Computed values

With r²SCAN, we obtain for Zr2TiPdSi4 (Pm) (+4.5% uniaxial strain along [001]) a maximum distance from Si to its first-shell neighbors of 3.453 angstrom and a mean transverse strain ε_trans of -1.296 %.
With PET-OMat-S (machine-learned potential), we obtain for Pt2NCl (P-4m2) (+1.6% biaxial strain in the (001) plane, other dimensions held) a total energy per atom referenced to zero strain of 5.590 meV atom⁻¹ and an average in-plane stress (tensile positive) of 3.380 GPa.
With SevenNet-l3i5 (machine-learned potential), we obtain for ordered HgSe0.5S0.5 (P-4m2) (-3.6% biaxial strain in the (100) plane) a minimum optical phonon frequency ω_min at the Γ point (imaginary modes negative) of 14.10 cm⁻¹.
With HSEsol, we obtain for ordered Si0.5Ge0.25Sn0.25 (P3m1) (at 4 GPa) a calculated lowest direct bandgap of 0.433 eV.